SnZnSbP (space group Cc)
functional: r2SCAN meta-GGA
Frohlich binding (hole): 3 meV
Frohlich binding (electron): 1 meV

cubic cesium cadmium chloride (space group Pm-3m)
functional: r²SCAN+rVV10
mean on site force constant (Cs): 24 N/m
mean on site force constant (Cd): 93 N/m
mean on site force constant (Cl): 50 N/m

Na3AgO2 (space group Ibam), electrons
functional: r²SCAN + spin-orbit coupling
Seebeck coefficient at 900 K (doping 1e+18 per cm³): -589 μV/K
Seebeck coefficient at 900 K (doping 1e+19 per cm³): -391 μV/K
Seebeck coefficient at 900 K (doping 1e+20 per cm³): -202 μV/K
Seebeck coefficient at 900 K (doping 1e+21 per cm³): -63 μV/K

Rh2YSi2 (space group I4/mmm), Si 2p, reference: silicon, in space group 227
functional: r2SCAN meta-GGA
binding energy from the Fermi level: 98.91 eV
binding energy shift: 0.12 eV
initial state part of the shift: 0.38 eV
screening part of the shift: -0.26 eV

BaDy2S4 (space group Pnma)
functional: r²SCAN+rVV10
vibrational free energy (50 K): 32 meV/atom
vibrational free energy (100 K): 28 meV/atom
vibrational free energy (200 K): 9 meV/atom
vibrational free energy (298 K): -21 meV/atom
vibrational free energy (600 K): -155 meV/atom
vibrational free energy (1000 K): -392 meV/atom

ordered Hf0.5Zr0.5S3 (space group Pm), for T = 600 K
functional: r²SCAN+rVV10
median speed (heat carriers along the best direction): 2.7 km/s
median lifetime (heat carriers along the best direction): 12 ps

BaFeTeO6 (space group P312)
functional: r²SCAN+U
remark: without LO-TO splitting
highest zone-center phonon: 687 cm-1

SiS (space group Cmc21)
functional: r²SCAN + spin-orbit coupling
remark: The undoped crystal's own electrons and holes change the coefficient by 10 μV/K or more up to 10¹⁹ per cm³ at 600 K and up to 10¹⁹ at 900 K, and the second set's often at heavier doping and lower temperature too. Those values, of which some even have their sign reversed, hang on the gap, and on giving electrons and holes the same relaxation time. r2SCAN usually makes a gap too narrow. HSE06 gives these bands a gap of 0.83 eV
undoped Seebeck coefficient (c, 300 K): -103 μV/K
undoped Seebeck coefficient (c, 600 K): -81 μV/K
undoped Seebeck coefficient (c, 900 K): -76 μV/K